Q: What does DFT (PBE) give for CaAl2HfO6 (space group R32)?
A: The conduction-band effective mass is 0.70 m_0.

Task: estimate the vdW-DF result for Mn3CoNi4 (space group Cmmm).
Answer: net magnetic moment μ 1.83 μB/atom

Q: What does DFT-LDA give for In2AlPAs2 (space group I-4m2)?
A: The c13 is 52.64 GPa, the c33 is 97.28 GPa, the c44 is 45.20 GPa, the isotropic Poisson ratio (VRH) is 0.283, the empirical Vickers hardness estimate is 5.210 GPa and the polycrystalline longitudinal elastic wave velocity v_l is 4.835 km/s.

Q: What does PBE+D3(BJ) give for MoReS2Se2 (space group Pm) (under biaxial strain of -2.4% in the (001) plane)?
A: The DOS near E_F (about ±0.4 eV) is 0.176 states/eV per atom, the strain-induced change in total energy is 16.12 meV/atom and the ⟨σ_∥⟩ (tension positive) is -5.938 GPa.

Task: estimate the r2SCAN meta-GGA result for SrPd2Sb2 (space group P4/nmm).
Answer: density 7.697 g/cm3, mean nearest-neighbour distance 2.838 angstrom, a-axis lattice constant 4.677 angstrom, c 10.73 angstrom and Sr-site bond length averaged over the 18 nearest neighbours 3.615 angstrom
In the lab, it shows a = 4.649, c = 10.625 Å (room-temperature form, CaBe2Ge2 type).

Q: What does DFT (PBE) give for TaNiSi (space group Pnma)?
A: The mean atomic volume is 13.5 A^3/atom.

Task: estimate the MACE-MPA-0 (machine-learned potential) result for HfTaTiSi6 (space group P2).
Answer: polycrystalline shear modulus in the Voigt-Reuss-Hill approximation 118.8 GPa, VRH-averaged elastic modulus E 296.0 GPa, isotropic Poisson ratio (VRH) 0.245, polycrystalline longitudinal elastic wave velocity v_l 7.020 km/s, polycrystalline transverse sound velocity 4.078 km/s and elastic Debye temperature θ_D 547.8 K

Q: What does DFT (PBE) give for Pt2GeSi (space group P21) (cell parameters taken from Ni2GeSi)?
A: The DOS near E_F (about ±0.2 eV) is 0.280 states/eV per atom.

Task: estimate the HSE06 hybrid DFT result for Ba2AsVO6 (space group P4/mmm).
Answer: net magnetic moment μ 0.08 μB/atom

Task: estimate the PBE+U result for NiZrF6 (space group Fm-3m).
Answer: net magnetic moment μ 0.25 μB/atom

Q: What does DFT (PBEsol) give for Ba2CoSi2O7 (space group P-421m) (spins ferromagnetic)?
A: The calculated energy gap is 0.53 eV.

Q: What does MACE-MPA-0 (machine-learned potential) give for a sheet of TaMoO4 (-0.75% biaxial strain in its plane)?
A: The strain-induced change in total energy is 2.074 meV/atom and the avg. in-plane σ_2D (tension > 0) is -1.688 N/m.